Calculated properties

crystal  space group  system  functional  remark  E$_f$ [eV/atom]  observed
CdMgZn2O4  Pm  -  r2SCAN  -  -1.83  -
W$_2$S$_3$Se  No. 26  -  rev-vdW-DF2  doubtful: it includes the strain energy of another functional's geometry  -0.86  -
orthorhombic GeSe  -  freestanding sheet, 1 layer  r2SCAN  doubtful: it includes the strain energy of another functional's geometry  -0.13  -
NbTaLi$_2$O$_6$  No. 38  -  PBEsol  -  -2.57  -
Mg3P2  Ia-3  -  revTPSS  doubtful: it includes the strain energy of another functional's geometry  -0.71  formation enthalpy = -464.6 kJ/mol, or -0.9631 eV/atom (298 K, relative to white phosphorus)
SnPb$_4$Se$_4$Te  No. 160  -  MACE-MPA-0 (machine-learned potential)  -  -0.52  -
AlSc$_2$N$_3$  No. 12  -  r2SCAN+D3(BJ)  doubtful: it includes the strain energy of another functional's geometry  -1.92  -
Zn$_2$SSe  No. 156  -  LDA  doubtful: it includes the strain energy of another functional's geometry  -0.73  -
Nb$_2$TaP$_3$  No. 5  -  SCAN  doubtful: it includes the strain energy of another functional's geometry  -1.04  -
Sn$_2$SiGeO$_8$  No. 6  -  PBE  -  -1.78  -
Si$_2$GeC  No. 6  -  r2SCAN  doubtful: it includes the strain energy of another functional's geometry  0.26  -
SnSi$_4$C$_3$Ge$_2$  No. 156  -  PET-OMAD-S (machine-learned potential)  -  0.34  -
CuSc$_3$S$_3$Se$_2$  No. 189  -  LDA  doubtful: it includes the strain energy of another functional's geometry  -1.17  -
AlAu  No. 11  -  PBE  -  -0.41  AlAu (β): formation enthalpy = -77.4 kJ/mol, or -0.401 eV/atom
SnGeF4  P21  sheet, 1 layer  r2SCAN+rVV10+SOC  doubtful: it includes the strain energy of another functional's geometry  -2.25  -
AgSbSeTe  No. 156  -  PBE  -  -0.11  -
In$_4$GaBAl$_2$Sb$_8$  No. 8  -  PBE  -  0.03  -
Al$_2$PSb  No. 8  -  revPBE  doubtful: it includes the strain energy of another functional's geometry  -0.36  -
Bi$_4$Sb$_2$Te$_4$S$_5$  -  freestanding sheet  rev-vdW-DF2  doubtful: it includes the strain energy of another functional's geometry  -0.22  -
Ga$_5$In$_3$Se$_8$  No. 8  -  PBE+D3(BJ)  -  -0.52  -
Ga5AlP6  Pm  -  revTPSS  doubtful: it includes the strain energy of another functional's geometry  -0.41  -
In4AlGa3N8  Pm  -  LDA  -  -0.69  -
NbTaO$_5$  No. 26  -  PBEsol  doubtful: it includes the strain energy of another functional's geometry  -2.75  -
Ti2Zn3Rh3  Fmmm  -  LAK  doubtful: it includes the strain energy of another functional's geometry  -0.51  -